DFT results

[DFT-r2SCAN] SnIn4Au3Ba2 (space group P-4m2): mean Bader charge (Ba) = 1.30 e, mean Bader charge (Au) = -1.11 e, mean Bader charge (In) = 0.25 e, mean Bader charge (Sn) = -0.26 e
[DFT-r2SCAN] CdZn2B2O6 (space group P1): mean Bader charge (Cd) = 1.37 e, mean Bader charge (Zn) = 1.37 e, mean Bader charge (B) = 2.41 e, mean Bader charge (O) = -1.49 e